{"formula": "K5(CN2)2Br", "sg": "I4/mmm", "xc": "r²SCAN+rVV10", "energy gain upon hole self-trapping [eV]": 0.41, "hole polaron level depth (ε_pol − E_VBM) [eV]": 1.12}
{"formula": "K2CdGeO4", "sg": "I-42m", "xc": "r²SCAN", "ρ_calc [g/cm3]": 3.98, "formation energy with respect to competing phases [meV/atom]": 104, "atomisation energy per atom [eV atom⁻¹]": 3.89}